compound	symmetry	theory	result
orthorhombic IrBa2O5	No. 62	r²SCAN	mean on site force constant (Ba) 92 N/m; mean on site force constant (Ir) 714 N/m; mean on site force constant (O) 178 N/m
rhombohedral BaTiO3	R3m	r²SCAN	Frohlich mass (hole) 2.2 m_e; Frohlich mass (electron) 1.6 m_e